PbBr2 (P-3m1) by r²SCAN, averaged at 300 K → ⟨mh*⟩ 0.95 m_0
Tl2TeO3 (P-3m1) by r²SCAN, averaged at 300 K → ⟨mh*⟩ 2.29 m_0
NaTaO3 (R3c) by r²SCAN+rVV10, averaged at 300 K → ⟨mh*⟩ 3.932 m_0
SnGeO3 (C2/m) by r²SCAN, averaged at 300 K → ⟨mh*⟩ 0.67 m_0